DFT results

With r2SCAN+rVV10, we obtain for the Cu2ZnGaSi2P3S3(01-11) surface in P31 a surface energy of 1.1 J/m2.
Calculations on the TaMoAs2(10-13) surface in P-6m2 with r2SCAN yield a surface energy of 1.8 J/m2.
Calculations on the ScMnRh2(102) surface in P4/mmm with r2SCAN yield a surface energy of 1.9 J/m2.
Calculations on the (110) surface of Ag2AuTaS4 in Pmn21 with r2SCAN+rVV10 yield a surface energy of 0.3 J/m2.
With r2SCAN+rVV10, we obtain for the Zn4TeSe3(100) surface in P-43m a surface energy of 0.7 J/m2.
With r2SCAN, we obtain for the Sc3Os3Ge2B(011) surface in Pnma a surface energy of 1.9 J/m2.
Calculations on the orthorhombic SrBi2Ta2O9(111) surface in Cmc21 with r2SCAN yield a surface energy of 1.0 J/m2.
Calculations on the SOF2(11-1) surface in P21 with r2SCAN+rVV10 yield a surface energy of 0.2 J/m2.
With LDA, we obtain for the (01-11) surface of RePt2 in P-3m1 a surface energy of 2.3 J/m2.
Calculations on the (111) surface of D03 Fe3Co in Fm-3m with r2SCAN yield a surface energy of 2.9 J/m2.
Calculations on the TiO2(001) surface in P42/nmc with r2SCAN (remark: perhaps lowered by a distortion) yield a surface energy of 0.6 J/m2. Experimentally, TiO2 (rutile, P42/mnm) has a mean surface energy of 2.2 J/m² (anhydrous surface).
Calculations on the Ag2MgGeS4(101) surface in I-42m with r2SCAN yield a surface energy of 0.5 J/m2.
With r2SCAN, we obtain for the Ta4ZnGaC(211) surface in F-43m a surface energy of 2.6 J/m2.
Calculations on the (11-20) surface of ZnIn2Ga2As4Te in R3m with r2SCAN+rVV10 yield a surface energy of 0.7 J/m2.
With r2SCAN, we obtain for the (11-2) surface of Ca2MoRe2O12 in C2/c a surface energy of 0.3 J/m2.
Calculations on the (10-1) surface of YTa2O5N in Pc with r2SCAN (remark: may be polar) yield a surface energy of 1.5 J/m2.